Computed values

| Compound | Symmetry | Method | Result |
|---|---|---|---|
| AgTeCl5 | Cc | r2SCAN+rVV10 | Ag 4d electron count per atom (filled states) 9.9; mean energy of the filled silver 4d states measured from the valence band edge -1.60 eV; Te 5s electron count per atom (filled states) 1.9; mean energy of the filled tellurium 5s states measured from the valence band edge -11.26 eV; Te 5p electron count per atom (filled states) 2.7; Cl 3p electron count per atom (filled states) 5.4 |
| U2CoC2H | Immm | r²SCAN | ε1 at 633 nm 4.8; optical dielectric constant (imaginary part, 633 nm) 15 |